First-principles data

- Ruddlesden-Popper Ba2RuO4: DFT-r2SCAN E_f -2.30 eV per atom
- Sc2Ge0.5Si1.5O7 [C2/m, no. 12], randomly substituted solid solution: DFT-r2SCAN E_f -3.27 eV per atom
- MoxW1−xB (x = 0.5) [Cmcm, no. 63], randomly substituted solid solution: DFT-r2SCAN E_f -0.45 eV per atom
- CrxMn1−xAu4 (x = 0.25) [I4/m, no. 87], randomly substituted solid solution: DFT-r2SCAN E_f -0.17 eV per atom
- Hf(S1−xOx)2 (x = 0.372) [P-3m1, no. 164], randomly substituted solid solution: r2SCAN+rVV10 E_f -2.42 eV per atom
- ScxBi1−xVO4 (x = 0.75) [I4_1/amd, no. 141], randomly substituted solid solution: DFT-r2SCAN E_f -2.87 eV per atom
- WTaB [I4/mcm, no. 140], randomly substituted solid solution: DFT-r2SCAN (remark: The cell didn't keep the structure that is given, since the atoms of one kind of site moved 0.20 Å together, so its values are those of a distorted form) E_f -0.46 eV per atom
- Ca2Ge0.125Si0.875O4 [Pnma, no. 62], randomly substituted solid solution: DFT-r2SCAN E_f -3.26 eV per atom
- orthorhombic MoFe2P12 [Pbcn, no. 60]: DFT-r2SCAN E_f -0.36 eV per atom
- V0.5Cr1.5WO6 [P42/mnm], random alloy: r2SCAN+U E_f -2.34 eV per atom
- V0.733W0.267B [Cmcm], random alloy: DFT-r2SCAN E_f -0.80 eV per atom
- Cu2CdSiSe3.583S0.417 [Pmn2_1, no. 31], randomly substituted solid solution: DFT-r2SCAN E_f -0.49 eV per atom
- RuAl1−xHfx (x = 0.767) [Pm-3m, no. 221], randomly substituted solid solution: DFT-r2SCAN E_f -0.84 eV per atom
- LaV0.875Y0.125O3 [P21/c], random alloy: r2SCAN+U E_f -3.32 eV per atom
- weberite-type La3TaO7: DFT-r2SCAN E_f -3.65 eV per atom
- monoclinic Sc3Te4 [C2/m, no. 12]: r2SCAN+rVV10 E_f -1.45 eV per atom
- SnO1.875Te0.125 [P42/mnm], random alloy: DFT-r2SCAN (remark: The cell didn't keep the structure that is given, since its atoms moved up to 2.2 Å from their sites, so its values are those of a distorted form; The semilocal gap was 1.58 eV narrower at other k-points than at the end members' valleys, so the gap is too wide by about that) E_f -1.56 eV per atom
- β-V2O5 [P2_1/m, no. 11]: r2SCAN+rVV10 E_f -2.49 eV per atom; vs measured: V2O5 (Pmmn): formation enthalpy = -373 kcal/mol (298 K)
- orthorhombic SrZnO2 [Pnma, no. 62]: DFT-r2SCAN E_f -2.32 eV per atom
- InxGa1−xSe (x = 0.104) [R3m, no. 160], randomly substituted solid solution: r2SCAN+rVV10 E_f -0.67 eV per atom
- Ga0.933B0.067N [P63mc], random alloy: DFT-r2SCAN E_f -0.64 eV per atom
- Cu3TaTe4 [P-43m]: r2SCAN+rVV10 E_f -0.29 eV per atom
- orthorhombic La5Ti5O17 [Pnnm, no. 58]: DFT-r2SCAN E_f -3.62 eV per atom
- Pd0.5Rh0.5Te [P63/mmc], random alloy: DFT-r2SCAN E_f -0.35 eV per atom